Computed values

Within r2SCAN+U+rVV10, Ni7O16Ti in P-3m1 is found to have a shear modulus G of 51 GPa and a Young's modulus of 126 GPa.
CaO4V2 in P21/c was studied in r2SCAN+U, where its shear modulus G equals 101 GPa and its Young's modulus equals 257 GPa.
Within r2SCAN+U, Sr2MnMoO6 in P21/c is found to have a shear modulus G of 63 GPa and a Young's modulus of 164 GPa.
α-CoV2O6 in C2/m was studied in r2SCAN, where its shear modulus G equals 39 GPa and its Young's modulus equals 94 GPa.
LaS5Se in P1 was studied in r2SCAN+rVV10, where its shear modulus G equals 9 GPa and its Young's modulus equals 24 GPa.
CuIrO4 in Cmmm was studied in r2SCAN, where its shear modulus G equals 82 GPa and its Young's modulus equals 217 GPa.
Within PBEsol, NiSb3Zr5 in P63/mcm is found to have a shear modulus G of 72 GPa and a Young's modulus of 182 GPa.
Within r2SCAN, In2GeSe4 in C2/m is found to have a shear modulus G of 23 GPa and a Young's modulus of 59 GPa.